Computed values

We ran MACE-MPA-0 (machine-learned potential) on AlCa2NaS4 (I-42m) and found that its volume is 26.1 Å³ per atom. When AuScS2 (P3m1) is calculated with SOGGA, the hole eff. mass (directional harmonic avg.) is 0.386 m_0. We ran HSE06 on Cu2LiNaS2 (Imm2) and found that its mass density is 3.675 g cm⁻³, its mean NN distance is 2.434 angstrom, its unit-cell parameter a is 3.878 angstrom, its cell parameter along the b axis is 15.06 angstrom, its lattice constant c is 6.845 angstrom and its mean interatomic distance between sodium and its 12 nearest neighbouring atoms is 2.960 angstrom. When CsHF (C2/m) is calculated with PET-OMat-S (machine-learned potential) (remark: doubtful), the volume is 25.5 Å³ per atom. When InB3Sb2As2 (Amm2) (biaxially strained by -4.5% in the (001) plane) is calculated with r2SCAN (remark: without LO-TO splitting), the highest Γ-point phonon frequency is 641 cm⁻¹. When MgYNS (P4/mmm) is calculated with LDA, the computed smallest direct gap is 0.797 eV. When Hf2SSe2Te (P3m1) (+1.5% uniaxial strain along [11-20]) is calculated with r²SCAN+D3(BJ), the frequency of the lowest Γ-point optical mode (negative values denote imaginary frequencies) is 19.95 cm⁻¹. When GaTlLi2Te4 (I-4) is calculated with HSE06, the computed bandgap energy is 1.67 eV. We ran optB88-vdW on Ca2RhPt3 (R-3m) (remark: without LO-TO splitting) and found that its highest Γ-point phonon frequency is 233 cm⁻¹. When HgGe2Sn2Te5 (Imm2) is calculated with LDA, the formation energy per atom is -0.13 eV atom⁻¹. When InAl4P3Se3 (Pmm2) is calculated with r2SCAN, the mass density is 3.525 g cm⁻³, the mean NN distance is 2.377 angstrom, the unit-cell parameter a is 3.921 angstrom, the cell parameter along the b axis is 11.77 angstrom, the lattice constant c is 5.641 angstrom and the mean distance d_avg of the 4 nearest atoms from the In site is 2.540 angstrom. When InK3I4 (I4/mmm) (uniaxially strained by +2% along [100]) is calculated with r2SCAN, the lattice constant c is 14.13 angstrom, the mass density is 3.428 g cm⁻³, the mean NN distance is 3.520 angstrom, the shortest In–X distance (X in the first shell) is 3.517 angstrom, the longest In bond length in the first coordination shell is 3.600 angstrom and the average strain perpendicular to the loading direction is -0.201 %. We ran r2SCAN on NiCuBa2O4 (C2/m) (biaxially strained by -1% in the (001) plane) and found that its computed bandgap energy is 1.03 eV. When Mg2CaPAs (Cm) is calculated with PBEsol, the direction-averaged optical dielectric constant is 8.659 and the long-wavelength index of refraction (isotropic average) is 2.943. When InMnV (I4mm) is calculated with LAK, the near-Fermi-level density of states (DOS, window half-width ≈ 0.2 eV) is 0.889 states/eV per atom and the average electron speed at the Fermi level is 2.671 10⁵ m/s. We ran PBEsol on NbHfTi2C4 (P4mm) and found that its computed bandgap energy is 0.00 eV. When Cs2PoI6 (I4/m) (+4.5% biaxial strain in the (001) plane) is calculated with r2SCAN, the unit-cell parameter a is 8.854 angstrom, the lattice constant c is 11.42 angstrom, the mass density is 4.588 g cm⁻³, the mean NN distance is 3.287 angstrom, the shortest Po–X distance (X in the first shell) is 3.004 angstrom and the longest Po bond length in the first coordination shell is 3.023 angstrom. When W4Rh (I4/mmm) is calculated with PBEsol (remark: without LO-TO splitting), the highest Γ-point phonon frequency is 184 cm⁻¹. When CdSiP2 (I-42d) is calculated with r²SCAN+D3(BJ)-ATM, the volume is 21.0 Å³ per atom. We ran r²SCAN-L on PbBeSb2 (I-42d) and found that its volume is 29.5 Å³ per atom. When Au2K3CsAs2 (Pm) is calculated with r2SCAN, the electron effective mass is 0.34 m_0. When ZnCd2S3 (P63mc) is calculated with r²SCAN+rVV10, the formation energy per atom is -0.87 eV atom⁻¹. We ran PBEsol on Mg3CaH4N4 (P2) and found that its electron effective mass is 0.30 m_0. When Cd2Li2BrCl5 (P1) is calculated with PBEsol, the computed smallest direct gap is 2.910 eV. When IrGe (P213) is calculated with HISS, the near-Fermi-level density of states (DOS, window half-width ≈ 0.2 eV) is 0.096 states/eV per atom, the Hill shear modulus is 66.95 GPa, the Young's modulus E in the Hill approximation is 184.7 GPa, the second-order elastic constant C11 is 347.7 GPa, the second-order elastic constant C12 is 209.2 GPa and the second-order elastic constant C44 is 65.47 GPa. When 4H-Cu (P63/mmc) is calculated with PET-OMAD-S (machine-learned potential), the bulk elastic modulus is 152 GPa. Experimentally, Cu (Fm-3m) has a bulk modulus of 140 GPa (cold-drawn). When MoSi2-type PdTi2 (biaxially strained by -0.75% in the (110) plane) is calculated with r2SCAN, the frequency of the lowest Γ-point optical mode (negative values denote imaginary frequencies) is 151.7 cm⁻¹. When Ni2ZrTi (Amm2) is calculated with vdW-DF-cx, the formation energy per atom is -0.41 eV atom⁻¹. When SnLiCsBr4Cl2 (C2) (biaxially strained by -3% in the (001) plane) is calculated with r2SCAN (remark: without LO-TO splitting), the highest Γ-point phonon frequency is 305 cm⁻¹. When CoMnTe (F-43m) (under uniaxial strain of +3% in the [111] direction, other dimensions fixed) is calculated with r2SCAN, the magnetic moment per atom is 1.33 μB per atom. When ZnCu2I3Cl (Cm) is calculated with HSE06, the volume is 30.0 Å³ per atom. We ran PBEsol on SrSiN2 (I-42d) and found that its static dielectric constant is 14.9.